1. interstitial H near the interface of SiO2 on relaxed Si0.25Ge0.75(001), 1.8 Å deep in Si0.25Ge0.75 (interface 2), coordination 1 Ge + 1 Si in charge state +1, 1 Si in charge state -1: HSE06 (remark: one site in one model; this method missed its lab check) effective correlation energy U (negative for negative-U behavior), charge state 0 -0.14 eV
2. interstitial C near the interface of nitrided SiO2 on 4H-SiC(11-20), 0.1 Å into the amorphous SiO2 from interface 2, bonded to 1 H + 1 N + 1 Si at charge +2, bonded to 1 O + 2 Si at charge -2: HSE06 (remark: one site in one model; includes a wider rearrangement of the stack; its rebonding leaves an atom further out short of a bond; the defect moves or rebonds away from this site; not converged with the cell's size; this method missed its lab check) effective correlation energy U (negative for negative-U behavior), charge state -1 -0.73 eV
3. a Ga vacancy near the interface of SiO2 on the polar faces of Al0.25Ga0.75N, 5.8 Å into the Al0.25Ga0.75N from interface 1, the metal face, (0001), of Al0.25Ga0.75N against SiO2, at a site bonded to 4 N: TASK (remark: one site in one model; not converged with the cell's size; an unsure charge correction; the same calculation in HSE06 missed its lab check) effective correlation energy U (negative for negative-U behavior), charge state -2 0.43 eV
4. O vacancy near the a-Al2O3/SnO(001) interface, a-Al2O3 side, 1.5 Å from interface 2, site with 3 Al nearest neighbors: HISS (remark: one site in one model; a lower structure may be missing; the same calculation in HSE06 missed its lab check) effective correlation energy U (negative for negative-U behavior), charge state +1 -0.07 eV
5. a Ga vacancy near the interface of SiO2 on the polar faces of GaN, 3.3 Å into the GaN from interface 1, the Ga face, (0001), of GaN against SiO2, at a site bonded to 4 N: TASK (remark: one site in one model; a broken-symmetry spin state; the same calculation in HSE06 missed its lab check) effective correlation energy U (negative for negative-U behavior), charge state 0 0.40 eV
6. Si vacancy near the Si3N4/Si(001) interface, 3.8 Å into the Si from interface 1, Si coordination 4: HSE06 (remark: one site in one model; the defect moves or rebonds away from this site; includes a wider rearrangement of the stack; the carrier is trapped on other atoms nearby; its rebonding leaves an atom further out short of a bond; not converged with the cell's size; this method missed its lab check) effective correlation energy U (negative for negative-U behavior), charge state 0 0.66 eV, effective correlation energy U (negative for negative-U behavior), charge state -1 0.26 eV
7. interstitial O in amorphous InGaZnO4 (cooled at 270 K/ps), at a site where it rests at charge 0 as a peroxide ion, with O bonded to Zn at 2.00 Å, In at 2.07 Å, Ga at 2.30 Å, and O bonded to Ga at 1.95 Å, In at 2.31 Å, In at 2.56 Å: DD-PBE0 (remark: a learned potential made the glass; not checked against measurements, and a related check on crystals missed; a single hole may be bound too weakly; one site in one model; includes a lasting rearrangement of the glass) correlation energy U including structural relaxation -0.49 eV
8. interstitial hydrogen near the interface between SiO2 and Ge(001), within amorphous SiO2, 1.0 Å off interface 2, attached to 1 O in charge state q = +1, to 1 Ge in charge state q = -1: HSE06 (remark: one site in one model; its rebonding leaves an atom further out short of a bond; the H stays a proton, with its electrons on the stack's own atoms; its depth differs with its charge; this method missed its lab check) effective correlation energy U (negative for negative-U behavior), charge state 0 -0.51 eV